First-principles data

According to HSE06-D3(BJ)//r²SCAN+rVV10, the reaction Ge2H6(g) → GeH3* + GeH3* (dissociative adsorption; GeH3 goes to the Si rest atom and GeH3 to the Si adatom) at an adatom and the nearest rest atom (bare Si and bare Si) on clean Si(111) 2×2 surface with Si adatoms (1.54 nm² surface cell) (remark: r2SCAN+rVV10 missed its lab check on barriers) has an activation energy with respect to the adsorbed reactant of 0.52 eV, an E_TS relative to separated reactants of -0.06 eV, a reverse activation energy of 2.41 eV and an overall barrier height, largest energy difference between any state and a later, higher one of 0.52 eV.

At the ωB97M-V//r²SCAN+rVV10 level, the reaction O-AlMe2* → O-Al(CH2)* + CH4 (hydrogen transfer between ligands; following O-H* + AlMe3 → O-AlMe2* + CH4; the grafted Al is bonded to one O and one OH of the surface) on hydroxyl-covered α-Al2O3(0001) surface bearing 15.3 bridging OH groups nm⁻² (1.37 nm² surface cell) (remark: not checked against measurements; a lower path may exist) shows an E_a of 3.10 eV and a reverse reaction barrier relative to the adsorbed product state of 1.21 eV.

At the optB88-vdW//r²SCAN+rVV10 level, the reaction aniline → NHPh* + H* (by N-H scission, opening one of the surface's Si-N bonds) on a-Si3N4 with 4.3 F/nm² and 4.3 NH/nm² (1.16 nm² supercell) (remark: r2SCAN+rVV10 missed its lab check on barriers; its edge-sharing tetrahedra may be unusually reactive; one patch of a glass that a learned potential made; the slab has a lower form) shows an energy barrier with respect to the adsorbed state of 1.12 eV and an E_TS relative to the separated reactants of 0.13 eV.

According to ωB97M-V//r²SCAN+rVV10, the ligand transfer F* + SiHCl(CH3)2 → Cl* + SiHF(CH3)2, which hands Cl to a top Ga atom (originally bonded to 3 F and 2 O) on fluorinated beta-Ga2O3(010), 11.6 F/nm² (1.37 nm² surface cell) (remark: r2SCAN+rVV10 missed its lab check on barriers; the surface is metastable, as it has a lower form) has a reaction barrier with respect to the adsorbed reactant of 0.53 eV, a transition state energy with respect to the separated reactants of -0.54 eV and an activation energy of the reverse reaction, measured from the adsorbed products of 0.09 eV.

At the RPBE//r²SCAN+rVV10 level, the reaction toluidine → C7H8N* + H* (by C-H scission; toluidine = p-toluidine) on clean Ru(0001) surface (1.01 nm² supercell) (remark: r2SCAN+rVV10 missed its lab check on barriers) shows an energy barrier with respect to the adsorbed state of 0.92 eV and an E_TS relative to the separated reactants of 0.15 eV.

At the RPBE//r²SCAN+rVV10 level, the reaction H(g) + Cl* → HCl(g) (abstraction by a radical) at a surface Ge atom on chlorine-covered germanium (111) surface (1.25 nm² surface cell) (remark: r2SCAN+rVV10 missed its lab check on barriers) shows an activation energy with respect to the adsorbed reactant of 0.10 eV, an E_TS relative to separated reactants of 0.12 eV, a reverse reaction barrier relative to the adsorbed product state of 1.41 eV and an overall barrier height, largest energy difference between any state and a later, higher one, counting desorption of 0.12 eV.

According to ωB97M-V//r²SCAN+rVV10, the ligand transfer F* + Sn(acac)2 → acac* + SnF(acac), which hands acac to a top Al atom (originally bonded to 5 F) on α-AlF3(11-20) (1.39 nm² cell) (remark: r2SCAN+rVV10 missed its lab check on barriers; a higher saddle may lie on the way; a lower path may exist; the saddle may be that of another motion) has a reaction barrier with respect to the adsorbed reactant of 1.15 eV, a transition state energy with respect to the separated reactants of -1.37 eV and an E_TS − E_intermediate for the reverse step of 1.19 eV.

At the RPBE//r²SCAN+rVV10 level, the reaction SiMe(NMe2)3 → SiMe(NMe2)2* + NMe2* (SiMe(NMe2)3 = tris(dimethylamino)(methyl)silane) on clean Cu(111) surface (0.88 nm² supercell) (remark: r2SCAN+rVV10 missed its lab check on barriers; crowded by its periodic images) shows an energy barrier with respect to the adsorbed state of 1.92 eV and an E_TS relative to the separated reactants of 3.35 eV.